Simulation summary

compound	theory	remark	Rh-Cl bond length in the transition state (breaking bond) [Å]	Cl-Si bond length in the transition state (forming bond) [Å]	imaginary frequency of the transition state (magnitude, rigid slab) [cm⁻¹]	total net Bader charge of the adsorbed species in the TS geometry [e]	zero-point energy correction to the forward activation energy [eV]
the reaction RhCl3* + Si* → RhCl2* + SiCl* on Rh(111)	rev-vdW-DF2	the barrier may be too low, as DFT didn't follow the whole path	2.33	3.02	74	0.14	0.01